CH2CCHC(a) → CHCCHC(a) + H(a) on the Ru(10-11) facet / rev-vdW-DF2 (remark: not checked against measurements) / reaction energy at infinite separation of the adsorbed species: -0.37 eV